bare TiN(100), dicobalt hexacarbonyl tert-butylacetylene adsorbed on a full inhibitor layer of aniline (bound by aniline → C6H6N* + ½ H2; 4.5 per nm²), less one molecule per cell,, 1.78 nm² cell by r2SCAN+rVV10 (remark: not checked against measurements) => energy of molecular adsorption, with negative values meaning bound -0.86 eV
non-crystalline HfO2 with 6.7 surface OH groups per square nanometer, tricarbonyl(trimethylenemethane)ruthenium adsorbed on a full inhibitor layer of butanethiol (bound by BuSH + OH* → C4H9S* + H2O; 3.3 per nm²), less one molecule per cell,, 1.19 nm² supercell by rev-vdW-DF2//r2SCAN+rVV10 (remark: not checked against measurements; one patch of a glass that a learned potential made) => energy of molecular adsorption, with negative values meaning bound -0.59 eV